PET-MAD-S 1.6 (machine-learned potential) predicts that TaSi3C2Ge2 (P3m1, trigonal) has a lowest ω_opt(Γ) (< 0 if imaginary) of 40.17 cm^-1.
PET-OMat-S (machine-learned potential) predicts that Pt3Ru3Ce2B4 (P6/mmm, hexagonal) has a lowest ω_opt(Γ) (< 0 if imaginary) of 61.81 cm^-1.
DFT-LDA gives 4H-Cu (P63/mmc) (+1.5% uniaxial strain along [11-20]) a lowest ω_opt(Γ) (< 0 if imaginary) of 82.59 cm^-1.
Measurements on SrTiO3 (Pm-3m) find an electronic permittivity of 6.2 (from n squared) and a refractive index of 2.49. DFT (PBEsol) predicts that SrTiO3 (P4mm) has a lowest ω_opt(Γ) (< 0 if imaginary) of -29.49 cm^-1, an average high-frequency dielectric constant of 6.271 and a mean long-wavelength refractive index of 2.504.